DFT results

At the r²SCAN+rVV10 level, SiH2Cl2 on fluorinated wurtzite ZnO(0001) (5.6 bridging F/nm²) (coverage 0.92 per nm², reacted: split into SiH2FCl (with F from the surface, unbound) and Cl (on Zn), 1 Si-Cl bond opened) (remark: not checked against measurements; the slab has an unscreened polarization field; other products may be lower) shows a reactive adsorption energy relative to the gas-phase molecule (negative = exothermic) of -1.92 eV.